DFT results

When Ti2ScKO6 [Fm-3m] is calculated with LDA, the electron effective mass is 0.52 m_e.
When In2GeSiO7 [Cm] ((010) in-plane biaxial strain of +1%) is calculated with r²SCAN, the electron effective mass is 0.32 m_e.
We ran LDA on BAl5N5P [P3m1] (remark: doubtful) and found that its electron effective mass is 0.65 m_e.
When a two-dimensional structure of Sb2SeTe2 (uniaxial Δa/a_0 = -0.75%, with a the shortest lattice vector) is calculated with GGA-PBEsol, the electron effective mass is 0.10 m_e.
When cubic molybdenum(VI) fluoride is calculated with LDA (remark: doubtful), the electron effective mass is 6.13 m_e.
When PbHfBa2O6 [P4/mmm] is calculated with GGA-PBE (remark: doubtful: the gap is so narrow that the bands may be inverted), the electron effective mass is 0.16 m_e.
When Ti3SrBa2O9 [Cmmm] ((001) in-plane biaxial strain of -1.5%) is calculated with GGA-PBEsol, the electron effective mass is 0.55 m_e.
When SnO [Pmn21] (-3% biaxial strain in the (010) plane, other dimensions held) is calculated with r²SCAN+rVV10, the electron effective mass is 0.30 m_e.
We ran GGA-PBE on PbZrBa2O6 [Fm-3m] and found that its electron effective mass is 0.37 m_e.
When Zn3Mg2O5 [R-3m] (at 3 GPa) is calculated with LDA, the electron effective mass is 0.29 m_e.
We ran TPSS on Zn4S2SeTe [Pmm2] (-3% biaxial strain in the (010) plane, other dimensions held) and found that its electron effective mass is 0.15 m_e.
When TaAlMn2O6 [Fm-3m] is calculated with GGA-PBEsol (remark: not the ground state), the electron effective mass is 0.27 m_e.
When a two-dimensional structure of W2Se3Te (ε_biax = +1.6% in plane) is calculated with RPBE, the electron effective mass is 0.33 m_e.
When a two-dimensional structure of gallium monotelluride (ε_biax = +0.75% in plane) is calculated with r²SCAN, the electron effective mass is 0.28 m_e.
When yttrium orthoniobate [P21/c] is calculated with GGA-PBEsol (remark: doubtful), the electron effective mass is 0.66 m_e.
We ran PW91 on PdCaBr6 [R-3] (remark: doubtful) and found that its electron effective mass is 2.55 m_e.
When Sr2HfTiO6 [Amm2] (+3% biaxial strain in the (001) plane, other dimensions held) is calculated with LDA, the electron effective mass is 1.92 m_e.
When Ag4RbCsI6 [Amm2] is calculated with GGA-PBEsol, the electron effective mass is 0.26 m_e.
We ran r²SCAN on GaAl4As5 [Cm] (-1% uniaxial strain along [001]) (remark: doubtful) and found that its electron effective mass is 0.32 m_e.
When GaSc7N8 [C2/m] is calculated with r²SCAN, the electron effective mass is 0.30 m_e.
When Zn3MgO4 [Pm] (+1.5% (010) biaxial strain, out-of-plane dimension fixed) is calculated with r²SCAN, the electron effective mass is 0.24 m_e.
We ran LDA on ScZnGaO4 [R3m] (on the lattice of ScZnInO4) and found that its electron effective mass is 0.23 m_e.
We ran GGA-PBE on Zr2TiSiO8 [Cmmm] (-3% uniaxial strain along [100]) (remark: doubtful) and found that its electron effective mass is 1.80 m_e.
We ran LDA on TiSiO4 [P-421m] and found that its electron effective mass is 1.95 m_e.